{"formula": "Ca5Zn4Ge", "case": "film, in (110) orientation,, about 10 Å thick, orientation given in the ordered crystal's axes, with strontium in place of the outermost calcium", "xc": "DFT (r2SCAN)", "work function [eV]": 2.73}
{"formula": "TaFeGe", "sg": "#189", "case": "(10-10)-oriented surface, 21.4 Å thick", "xc": "DFT (r2SCAN)", "remark": "doubtful", "work function [eV]": 4.19}
{"formula": "Zr3TiAs4", "sg": "P3m1", "case": "(11-20) surface, 3.7 Å film", "xc": "DFT-PBEsol", "work function [eV]": 4.55}
{"formula": "Ti2Co3Al2", "sg": "#160", "case": "(11-20)-oriented surface, 5.5 Å thick", "xc": "DFT (r2SCAN)", "remark": "doubtful: the cells may differ in a second way, such as a distortion that only some of them made, so their differences needn't come from the stated change", "work function [eV]": 3.61}
{"formula": "Ta8Zn", "sg": "#139", "case": "(110)-oriented surface, 13.6 Å thick", "xc": "r2SCAN+SOC", "work function [eV]": 4.92}
{"formula": "Ta3V2Mo3", "sg": "Immm", "case": "(010) surface, 11.2 Å film", "xc": "vdW-DF3-opt1", "work function [eV]": 4.85}
{"formula": "Co2Sb3", "sg": "#167", "case": "(10-11)-oriented surface, 10.5 Å thick", "xc": "DFT (r2SCAN)", "work function [eV]": 4.64}
{"formula": "La2Rh2Pd", "sg": "#127", "case": "(101)-oriented surface, 5.1 Å thick", "xc": "hybrid DFT (HSE06)", "work function [eV]": 2.75}